Compound & Case & Theory & Remark & Shift in the top-electrode electron injection barrier, referenced to the stoichiometric interface [eV] \\
\hline
a shorted capacitor of polar (Pca21) Hf0.5Zr0.5O2 (001) between N-ended TiN(111) electrodes & 8 cation planes thick, ordered alloy, rock-salt TiN strained to fit the film, abrupt single-domain model, polarization counted from cubic fluorite, with 1/2 H added for each outermost cation at its top interface, polarized toward the top interface & r2SCAN+rVV10 & not checked against measurements; an electrode reconstructed; an electrode reconstructed in the reference capacitor & -0.33 \\